Si-H bond cleavage in Si(SiH3)3-H (Si cluster model) by aqueous F⁻, explicit solvation by 6 further H2O, 1 mol dm⁻³ etchant, by an associative mechanism
functional: r2SCAN-D4/SMD//B3LYP-D4
remark: this method missed its lab check
free energy of the pre-reaction complex with respect to the isolated reactants at 25 °C: 26.6 kJ/mol
first transition-state free energy referenced to the reactants at infinite separation (silicon–fluorine bond formation, 25 °C): 62.2 kJ/mol
ΔG(separated reactants → intermediate adduct) at 25 °C: 59.2 kJ/mol
ΔG(separated reactants → TS2) for Si–H bond cleavage with transfer of H at 25 °C: 105.1 kJ/mol
relative Gibbs energy of the post-reaction complex (25 °C, separated reactants as zero): 6.3 kJ/mol

rupture of the Si-B bond between SiF3 and BH3 in the monoanionic boron-doped silicon cluster by the HF2⁻ anion in water, explicit solvation by 3 further H2O, 1 mol dm⁻³ etchant, by an associative mechanism
functional: r2SCAN-D4/SMD//B3LYP-D4
remark: this method missed its lab check; continuum solvation is poor at so high a charge
free energy of the pre-reaction complex with respect to the isolated reactants at 25 °C: 33.0 kJ/mol
Gibbs free energy of the first transition state (Si-F bond formation and H transfer) relative to the separated reactants at 25 °C: 66.6 kJ/mol
ΔG for forming the first intermediate, an adduct, from the separate reactants at 25 °C: 60.3 kJ/mol
ΔG‡(TS2, H transfer) measured from the separated reactants at 25 °C: 88.3 kJ/mol
ΔG(separated reactants → adduct Int2) at 25 °C: 2.2 kJ/mol
Gibbs free energy of TS3 (Si-B bond cleavage) relative to the separated reactants at 25 °C: 32.0 kJ/mol

an As dangling bond (backed by two Ga and one As) near the interface of Al2O3 on As-terminated GaAs(001), 1.6 Å into the GaAs from interface 2, the lower As-terminated (001) face of GaAs against Al2O3, total charge 0, reaction: As• + NH3 → As-NH2 + H
functional: RPBE + transition-state theory with a kT/h prefactor
remark: one path at one site in one model; the released atom ends up bonded, not free; an end point may not be fully relaxed; the bonds that change differ from those named; more than one step, with one saddle converged; not checked against measurements
log10(k_reverse [s⁻¹]) at 125 °C, incl. ZPE: 3.6
log10(k_reverse [s⁻¹]) at 400 °C, incl. ZPE: 7.6

decomposition Mo((CH3)3CN)2(N(CH3)2)2(a) → Mo((CH3)3CN)2(N(CH3)2)(a) + N(CH3)2(a) on pre-covered Mo(321), 5.4 CH3 nm⁻², simulation cell of 1.67 nm² in the surface plane
functional: harmonic transition-state theory on rev-vdW-DF2
remark: this method missed its lab check on clean surfaces' barriers; the layer rearranges into a higher form than its reference, and a lower one may exist; an adsorbed state may be short-lived; the barrier may be far too high, as the path may not begin at the reactant's lowest pose; the saddle has no imaginary mode on a rigid slab; the search may have missed a lower arrangement of the layer; may be too fast, as any rise to the separated fragments isn't counted
log10(kf/s⁻¹) at 200 °C: 4.1
log10(kf/s⁻¹) at 300 °C: 5.6
log10(kf/s⁻¹) at 400 °C: 6.6

oxidative attack of H2SO5 on the Si–Si bond of Si(SiH3)3–SiH3 (a cluster representing silicon) in water, 1 mol dm⁻³ preassociated etchant, 3 further water molecules treated explicitly, oxidation in one elementary step
functional: LC-ωPBE-D3(BJ)/SMD//B3LYP-D4
remark: this method missed its lab check
free energy of the pre-reaction complex with respect to the isolated reactants at 25 °C: 33.0 kJ/mol
activation Gibbs energy ΔG‡ with respect to separated reactants, 2 Si–O bonds forming as Si–Si and O–O bonds break, with 2 H transfers, 25 °C: 146.7 kJ/mol
relative Gibbs energy of the post-reaction complex (25 °C, separated reactants as zero): -446.4 kJ/mol

N_O point defect close to the interface of amorphous HfO2 on amorphous InGaZn4O7, d = 4.0 Å from interface 2 into a-InGaZn4O7, first shell 1 Ga / 2 Zn
functional: HSE06
remark: one site in one model; a metastable level; the glass itself may hold the carrier; not converged with the cell's size; this method missed its lab check
Fermi level above the amorphous HfO2 VBM at which charge states +2 and +1 have equal formation energy: 2.22 eV
CTL (+2/+1) depth below the a-HfO2 CBM: 3.34 eV

Ge(100)-(2×1), with one H on each dimer atom, reaction Ge-H* + ZrCl4 → Ge-Cl* + ZrHCl3 (ligand's swap with surface hydrogen), 1.28 nm² cell
functional: ωB97M-V//r2SCAN+rVV10
remark: not checked against measurements
reactant adsorption energy (negative if bound): -0.69 eV
energy of reaction between isolated reactants and isolated products: 1.28 eV
pre-desorption reaction energy, from separated reactants to adsorbed products: 0.39 eV
energy of desorption of the gaseous product: 0.89 eV

monoclinic HfO2 (P21/c), Ba on Hf's site next to Nb on Hf's site, charge 0, spin 1/2, about C1 symmetry
functional: HSE06
remark: this charge is never the stable one
net spin magnetization summed over all Ba sites: 0.02 electrons
net spin magnetization summed over all Hf sites: -0.03 electrons
net spin magnetization summed over all Nb sites: 0.00 electrons
net spin magnetization summed over all O sites: 1.01 electrons

cubic SZn, Co_Zn
functional: r²SCAN
number of unpaired electrons (q = 0): 3
number of unpaired electrons (q = -1): 2
on-site magnetic moment of Co in the 0 charge state, integrated over the PAW sphere: 2.44 μ_B
on-site magnetic moment of Co in the -1 charge state, integrated over the PAW sphere: 1.83 μ_B

non-crystalline Al2O3 carrying 7.2 OH per nm² of surface, Hf atom (bonded to O and 11 C, and to O of the surface) of intact adsorbed Hf(MeCp)2Me(OMe), θ = 0.45 nm⁻²
functional: r2SCAN on r2SCAN+rVV10 geometries
remark: one small patch, and a learned potential made the glass; the surface is metastable, as it has a lower form; a bond of the surface opens
ground-state q_Bader(Hf): 2.25 e
Bader charge of Hf with the core hole (hole charge included): 2.15 e
Bader electrons gained by the adsorbate upon core-hole creation (overestimates the charge transfer): 0.13

In-Ga-Zn oxide (amorphous, 2:1:3 metal atomic ratio), Zn atom (bonded to 4 O; 3.75 Å from the defect) at an O vacancy (charge 0; the missing O was bonded to 3 In and 1 Zn; nearest metals In at 1.7 Å, Zn at 1.9 Å, In at 2.5 Å, In at 2.6 Å and In at 3.2 Å)
functional: HSE06 on r2SCAN geometries
remark: such values missed their lab check; a learned potential made the glass; includes a lasting rearrangement of the glass
⁶⁷Zn C_Q: -23.4 MHz

a-InGaZnO4 (cooling rate 270 K/ps), O atom (of a hydroxyl; neighbours In at 2.15 Å (which has 5 O), In at 2.19 Å (6 O); H at 0.972 Å; 0.97 Å from the defect) at interstitial H (charge +1; as a hydroxyl; nearest metals Zn at 2.6 Å, In at 2.6 Å, In at 2.7 Å, Ga at 3.4 Å and Ga at 3.4 Å), convolved with a 1 eV broadening function, energies calibrated on the observed peak of ZnO
functional: r2SCAN with half a core hole
remark: such values missed their lab check; a learned potential made the glass
O K-edge onset energy (σ = 0.25 Mb): 533.48 eV
center of mass of the O K-edge XAS spectrum between 528 and 548 eV: 539.60 eV
energy of the 1st of 2 peaks in the oxygen K-edge X-ray absorption spectrum: 536.8 eV
energy position of oxygen K-edge XANES peak 2 of 2: 544.3 eV

Al3Sc (Pm-3m), Rh randomly substituted for Al, 2.9 defects per 100 lattice sites, i.e. 4% of the Al sublattice
functional: PBEsol
density: 3.33 g/cm3
ΔV/V0 vs. the defect-free crystal with equal site count (uncertainty ≥ 0.5 percentage points): -0.9 %

low quartz (O2Si), Al_Si–Hf_Si complex, charge 0, spin 1/2, about C1 symmetry, nucleus: O with 1 Si at 1.62 Å and 1 Al at 1.73 Å, 2.38 Å from the atom with the most spin
functional: r2SCAN on HSE06 geometries
remark: HSE06, which gave the structure, may spread the hole too far
CQ(¹⁷O): 3.98 MHz
local spin population from Voronoi analysis: 0.293 electrons

non-crystalline Ga-Zn oxide of metal composition Ga:Zn = 1:5, Zn atom (bonded to 4 O; to 5 O without the defect; 3.11 Å from the defect) at interstitial H (charge +1; as a hydroxyl; nearest metals Zn at 2.3 Å, Zn at 2.3 Å, Zn at 2.4 Å, Zn at 2.6 Å and Zn at 2.9 Å)
functional: r²SCAN
remark: not checked against measurements; a learned potential made the glass; without the cell's charged background, about 0.2 eV higher per unit of positive charge; with the core hole its sign may differ
initial-state zinc 1s core-electron binding energy minus its mean value in the film without defects: 0.02 eV
Zn 1s binding energy shift in the initial-state approximation, relative to the same atom without the defect: 0.06 eV

model 4 of SiO2 on polar 4H-SiC surfaces, C atom (bonded to 1 C at 1.64 Å and 3 Si at 1.91 to 1.94 Å; 1.5 Å from the defect's centre; 1.3 Å into the 4H-SiC from the interface at the Si face (0001) of 4H-SiC) at a regular C-C bond with added NH (charge 0; 0.1 Å into the 4H-SiC from the interface at the Si face (0001) of 4H-SiC) in a stack
functional: r2SCAN ΔSCF on HSE06 geometries
remark: atoms' shifts narrowly missed their lab check; one small model of the interface; a bond of the stack has broken; the named bond stays whole, and another breaks
ΔEB(C 1s) relative to the same atom in the defect-free system: -0.10 eV